Calculated properties

BLYP gives KCO<sub>2</sub>H (space group Cmcm) a calculated smallest direct gap of 4.501 eV.
HSE12 gives CsIBr<sub>2</sub> (cesium dibromoiodate(I)) (space group R-3m) a calculated smallest direct gap of 3.684 eV.